First-principles data

crystal  symmetry  method  remark  result  observed
RbCrF6  R-3  HSEsol  without LO-TO splitting  highest zone-center phonon 697 cm⁻¹  -
In2GaAlP4  Pm  PBEsol+D3(BJ)  -  computed band gap 0.95 eV  Al0.25Ga0.25In0.5P (alloy, F-43m): band gap = 2.25 eV (disordered alloy, at direct-indirect crossover composition)